Within r²SCAN, a neutral Pt-on-Si antisite (next to 7 Pd and 2 Pt) in PtPd5Si3 (Amm2) (36-atom cell, from the pure elements) is found to have a formation enthalpy of 3.6 eV.
A neutral vacant arsenic site in tetragonal ordered AlP0.8As0.2 (I-4) (40-atom cell, from the pure elements) was studied in MACE-MPA-0+D3(BJ) (machine-learned potential), where its formation enthalpy equals 3.4 eV.
A neutral selenium antisite on the molybdenum site (next to 6 Se) in hexagonal MoSSe (P-6m2) (24-atom cell, from the pure elements) was studied in vdW-DF2 (remark: doubtful: it includes the strain energy of another functional's geometry), where its formation enthalpy equals 6.2 eV.
Within r2SCAN+D3(BJ), a neutral W vacancy (next to 3 S and 3 Se) in W2Mo2S7Se (P3m1) (36-atom cell, from the pure elements) is found to have a formation enthalpy of 5.6 eV.
A neutral vacant carbon site (site 1 of 2) in monoclinic Si5C3Ge2 (C2) (30-atom cell, from the pure elements) was studied in SevenNet-l3i5 (machine-learned potential), where its formation enthalpy equals 0.5 eV.
A neutral bismuth antisite on the cobalt site in half-Heusler ZrCoBi (24-atom cell, from the pure elements) was studied in GGA-PBE (remark: doubtful), where its formation enthalpy equals 6.7 eV.
Within PET-OMat-S (machine-learned potential), a neutral vacant sulfur site in trigonal ordered ZnS0.5Se0.5 (P3m1) (36-atom cell, from the pure elements) is found to have a formation enthalpy of 3.6 eV.
A neutral vacant arsenic site in CuAu-ordered GaAs0.5Sb0.5 (under +2.4% of biaxial strain in the (001) plane, 32-atom cell, from the pure elements) was studied in GGA-PBEsol, where its formation enthalpy equals 3.0 eV.
Within GGA-PBEsol, a neutral silicon antisite on the ruthenium site in FeSi-type RuSi (P213) (32-atom cell, Si-rich) is found to have a formation enthalpy of 0.6 eV.
Within vdW-DF-cx, a neutral native phosphorus interstitial in trigonal ordered Ga0.5Al0.5P (P3m1) (36-atom cell, from the pure elements) (remark: doubtful: it includes the strain energy of another functional's geometry) is found to have a formation enthalpy of 3.0 eV.
Within PET-OMat-S (machine-learned potential), a neutral phosphorus antisite on the niobium site in hexagonal TaNb2P3 (P-6m2) (24-atom cell, from the pure elements) is found to have a formation enthalpy of 4.1 eV.
Within RPBE, a neutral nickel antisite on the palladium site (site 3 of 3) in monoclinic Rb4Pd3Ni3S8 (C2) (36-atom cell, from the pure elements) (remark: doubtful: it includes the strain energy of another functional's geometry) is found to have a formation enthalpy of -0.2 eV.
Within PBE+D3(BJ), a neutral vacant tantalum site in hexagonal TaMoS2Se2 (P-6m2) (under -3% of biaxial strain in the (0001) plane (on the ordered crystal's own axes), 24-atom cell, from the pure elements) is found to have a formation enthalpy of 2.9 eV.
A neutral vacant silver site (site 3 of 4) in orthorhombic Ag6AlSn (Pmm2) (32-atom cell, from the pure elements) was studied in MACE-MPA-0 (machine-learned potential), where its formation enthalpy equals 0.5 eV.
Neutral interstitial hydrogen in rhombohedral Al2O3 (R-3) (70-atom cell, O-rich) was studied in GGA-PBEsol, where its formation enthalpy equals 4.0 eV.
Within GGA-PBEsol, neutral interstitial oxygen in rhombohedral TiTaC2 (R-3m) (28-atom cell, from the pure elements) is found to have a formation enthalpy of 1.9 eV.
Within rSCAN, a neutral vacant potassium site in cubic ordered KTa0.5Nb0.5O3 (Fm-3m) (40-atom cell, from the pure elements) (remark: doubtful: it includes the strain energy of another functional's geometry) is found to have a formation enthalpy of 4.8 eV.
A neutral vacant aluminum site (site 6 of 6) in orthorhombic Al6P2AsSb3 (Pmm2) (48-atom cell, from the pure elements) was studied in PW91 (remark: doubtful: it includes the strain energy of another functional's geometry), where its formation enthalpy equals 2.9 eV.
Within rev-vdW-DF2, a neutral Te vacancy (next to 6 Ge) in Ge2SbGaTe5 (P3m1) (36-atom cell, from the pure elements) is found to have a formation enthalpy of 1.3 eV.
A neutral sulfur antisite on the selenium site (site 1 of 2) in trigonal ordered PtS0.5SeTe0.5 (P3m1) (24-atom cell, from the pure elements) was studied in optB88-vdW (remark: doubtful: it includes the strain energy of another functional's geometry), where its formation enthalpy equals -0.3 eV.
Neutral interstitial hydrogen in hexagonal Cu3Sn (P63/mmc) (24-atom cell, Cu-rich) was studied in PET-MAD-S 1.6 (machine-learned potential), where its formation enthalpy equals 0.9 eV.
A neutral W vacancy (site 1 of 4) in W4S5Se3 (Cm) (24-atom cell, from the pure elements) was studied in r2SCAN+D3(BJ), where its formation enthalpy equals 5.6 eV.
A neutral Ir vacancy in Ir2Zn11 (I-43m) (26-atom cell, Ir-rich) was studied in PET-OMat-S (machine-learned potential), where its formation enthalpy equals 1.7 eV.
Within PET-MAD-S 1.6 (machine-learned potential), a neutral vacant lutetium site in fluorite-type LuH2 (Fm-3m) (24-atom cell, Lu-rich) is found to have a formation enthalpy of 1.9 eV.